DFT results

* reaction CH3C(O)NCH* + O* → CH3C(O)NC* + OH* on the Cu(111) surface: rev-vdW-DF2 C-H bond length in the transition state (breaking bond) 1.36 Å, H-O bond length in the transition state (forming bond) 1.25 Å, TS imaginary mode frequency with a frozen slab (absolute value) 1395 cm-1, net Bader charge of the adsorbate at the transition state -1.06 e, ΔZPE‡ (forward) -0.15 eV
* surface reaction Ir(CH2CHCH2)3_ads → Ir(CH2CHCH2)2(CH2CCH2)_ads + H_ads on single-crystal Ir(211): rev-vdW-DF2 C-H bond length in the transition state (breaking bond) 1.54 Å, TS imaginary mode frequency with a frozen slab (absolute value) 747 cm-1, net Bader charge of the adsorbate at the transition state -0.38 e, ΔZPE‡ (forward) -0.20 eV
* the reaction CH2CHCH* → CHCHCH* + H* on Si-terminated tetragonal WSi2(112): rev-vdW-DF2 C-H bond length in the transition state (breaking bond) 1.65 Å, TS imaginary mode frequency with a frozen slab (absolute value) 828 cm-1, net Bader charge of the adsorbate at the transition state -1.69 e, ΔZPE‡ (forward) -0.15 eV
* cyclo[CCHCHCHCH]* + * → cyclo[CCCHCHCH]* + H* over Rh(211): rev-vdW-DF2 C-H bond length in the transition state (breaking bond) 1.57 Å, TS imaginary mode frequency with a frozen slab (absolute value) 782 cm-1, net Bader charge of the adsorbate at the transition state -0.47 e, ΔZPE‡ (forward) -0.16 eV
* cyclo[C(CH2CH3)CH2CH2CH2CHCH]* + * → cyclo[C(CH2CH3)CH2CH2CHCHCH]* + H* over Ru(10-11): rev-vdW-DF2 C-H bond length in the transition state (breaking bond) 1.42 Å, TS imaginary mode frequency with a frozen slab (absolute value) 605 cm-1, net Bader charge of the adsorbate at the transition state -0.31 e, ΔZPE‡ (forward) -0.12 eV
* reaction C2H4* + O* → CH2CH* + OH* on the Mo(110) surface: rev-vdW-DF2 C-H bond length in the transition state (breaking bond) 1.61 Å, H-O bond length in the transition state (forming bond) 1.26 Å, TS imaginary mode frequency with a frozen slab (absolute value) 1525 cm-1, net Bader charge of the adsorbate at the transition state -1.71 e, ΔZPE‡ (forward) -0.14 eV
* the reaction CH3CCHCCH* → CH2CCHCCH* + H* on Al/Ir-terminated IrAl(110): rev-vdW-DF2 C-H bond length in the transition state (breaking bond) 1.52 Å, TS imaginary mode frequency with a frozen slab (absolute value) 808 cm-1, net Bader charge of the adsorbate at the transition state -1.27 e, ΔZPE‡ (forward) -0.12 eV
* the reaction CH* → C* + H* on Al/Sc-terminated Al3Sc(111): rev-vdW-DF2 C-H bond length in the transition state (breaking bond) 1.66 Å, TS imaginary mode frequency with a frozen slab (absolute value) 1221 cm-1, net Bader charge of the adsorbate at the transition state -2.68 e, ΔZPE‡ (forward) -0.15 eV
* transfer of one hydrogen atom from adsorbed CH2CHCC to the Mo/N-terminated β-Mo2N(001) surface to leave adsorbed CHCHCC: rev-vdW-DF2 C-H bond length in the transition state (breaking bond) 1.69 Å, TS imaginary mode frequency with a frozen slab (absolute value) 698 cm-1, net Bader charge of the adsorbate at the transition state -1.74 e, ΔZPE‡ (forward) -0.13 eV
* reaction tmeda* → CH3N(CH2)CH2CH2N(CH3)CH3* + H* on Co/Si-terminated CoSi(100), tmeda: tetramethylethylenediamine: rev-vdW-DF2 C-H bond length in the transition state (breaking bond) 1.52 Å, TS imaginary mode frequency with a frozen slab (absolute value) 815 cm-1, net Bader charge of the adsorbate at the transition state -0.20 e, ΔZPE‡ (forward) -0.15 eV
* reaction Ni(iPr-amd)* → Ni(CH3CH(CH3)NC(CH2)NCH(CH3)CH3)* + H* on Ni/Si-terminated NiSi(111), iPr-amd: N,N'-diisopropylacetamidinate: rev-vdW-DF2 C-H bond length in the transition state (breaking bond) 1.70 Å, TS imaginary mode frequency with a frozen slab (absolute value) 434 cm-1, net Bader charge of the adsorbate at the transition state -1.51 e, ΔZPE‡ (forward) -0.22 eV
* HCO* → CO* + H* on the Sc/Si-terminated ScSi(010) surface (lattice constants c < a < b): rev-vdW-DF2 (remark: the program warned about an electronic state) C-H bond length in the transition state (breaking bond) 1.66 Å, TS imaginary mode frequency with a frozen slab (absolute value) 753 cm-1, net Bader charge of the adsorbate at the transition state -1.23 e, ΔZPE‡ (forward) -0.15 eV
* the reaction cyclo[CH2CH2CH2CH2CH]* → cyclo[CH2CH2CH2CHCH]* + H* on Al-terminated Al3Ti(110): rev-vdW-DF2 C-H bond length in the transition state (breaking bond) 1.66 Å, TS imaginary mode frequency with a frozen slab (absolute value) 813 cm-1, net Bader charge of the adsorbate at the transition state -0.82 e, ΔZPE‡ (forward) -0.19 eV
* loss of one H atom from adsorbed CH3C(O)CHC(CH)O to the surface, forming CH3C(O)CHC(C)O* and H*, on Si-terminated CoSi2(111): rev-vdW-DF2 (remark: the surface itself rearranges) C-H bond length in the transition state (breaking bond) 1.49 Å, TS imaginary mode frequency with a frozen slab (absolute value) 799 cm-1, net Bader charge of the adsorbate at the transition state -2.27 e, ΔZPE‡ (forward) -0.14 eV
* reaction Ni(CH2CHCH2)(Cp)* + O* → Ni(CH2CHCH)(Cp)* + OH* on Ni(111): rev-vdW-DF2 C-H bond length in the transition state (breaking bond) 1.50 Å, H-O bond length in the transition state (forming bond) 1.36 Å, TS imaginary mode frequency with a frozen slab (absolute value) 1482 cm-1, net Bader charge of the adsorbate at the transition state -0.78 e, ΔZPE‡ (forward) -0.14 eV
* the reaction C6H6* → cyclo[CCHCHCHCHCH]* + H* on Si-terminated tetragonal MoSi2(112): rev-vdW-DF2 C-H bond length in the transition state (breaking bond) 1.39 Å, TS imaginary mode frequency with a frozen slab (absolute value) 922 cm-1, net Bader charge of the adsorbate at the transition state -0.52 e, ΔZPE‡ (forward) -0.17 eV
* reaction cyclo[CH2CH2CH2CHCHCH]* → chd* + H* on Si-terminated C49-TiSi2(021) (axes a < c < b), chd: 1,3-cyclohexadiene: rev-vdW-DF2 C-H bond length in the transition state (breaking bond) 1.71 Å, TS imaginary mode frequency with a frozen slab (absolute value) 666 cm-1, net Bader charge of the adsorbate at the transition state -0.99 e, ΔZPE‡ (forward) -0.17 eV
* dissociation of adsorbed CH3CH(CH3)CH3 into adsorbed CH3C(CH3)CH3 and H on the Hf/N-terminated HfN(100) surface: rev-vdW-DF2 (remark: the program warned about an electronic state) C-H bond length in the transition state (breaking bond) 1.62 Å, TS imaginary mode frequency with a frozen slab (absolute value) 1031 cm-1, net Bader charge of the adsorbate at the transition state -0.61 e, ΔZPE‡ (forward) -0.19 eV
* dissociation of adsorbed CH3OH into adsorbed CH2OH and an adsorbed H atom on Si-terminated MnP-type RhSi(011) (axes b < a < c): rev-vdW-DF2 C-H bond length in the transition state (breaking bond) 1.60 Å, TS imaginary mode frequency with a frozen slab (absolute value) 863 cm-1, net Bader charge of the adsorbate at the transition state -0.21 e, ΔZPE‡ (forward) -0.17 eV
* loss of one H atom from adsorbed CH3CHCH to the surface, forming CH2CHCH* and H*, on Si-terminated NiSi2(111): rev-vdW-DF2 C-H bond length in the transition state (breaking bond) 1.74 Å, TS imaginary mode frequency with a frozen slab (absolute value) 470 cm-1, net Bader charge of the adsorbate at the transition state -1.16 e, ΔZPE‡ (forward) -0.15 eV
* the reaction cyclo[C(CH3)CH2CH2CH2CH2]* → cyclo[C(CH3)CH2CH2CH2CH]* + H* on Si-terminated ZrSi2(021) (axes c < a < b): rev-vdW-DF2 C-H bond length in the transition state (breaking bond) 1.85 Å, TS imaginary mode frequency with a frozen slab (absolute value) 619 cm-1, net Bader charge of the adsorbate at the transition state -1.25 e, ΔZPE‡ (forward) -0.21 eV
* CH3CH* ⟶ CH2CH* + H* at the Si-terminated (011) facet of IrSi (lattice constants b < a < c): rev-vdW-DF2 C-H bond length in the transition state (breaking bond) 1.60 Å, TS imaginary mode frequency with a frozen slab (absolute value) 790 cm-1, net Bader charge of the adsorbate at the transition state -0.66 e, ΔZPE‡ (forward) -0.19 eV
* the reaction CH2OH* → CHOH* + H* on Ru/Si-terminated CsCl-type RuSi(110): rev-vdW-DF2 C-H bond length in the transition state (breaking bond) 1.61 Å, TS imaginary mode frequency with a frozen slab (absolute value) 722 cm-1, net Bader charge of the adsorbate at the transition state -0.16 e, ΔZPE‡ (forward) -0.15 eV
* dissociation of adsorbed CH3CH(CH3)NC(CH3)NC(CH3)CH3 into adsorbed CH3CH(CH3)NC(CH3)NC(CH2)CH3 and H on the Al/Ni-terminated NiAl(110) surface: rev-vdW-DF2 C-H bond length in the transition state (breaking bond) 1.40 Å, TS imaginary mode frequency with a frozen slab (absolute value) 832 cm-1, net Bader charge of the adsorbate at the transition state -1.16 e, ΔZPE‡ (forward) -0.14 eV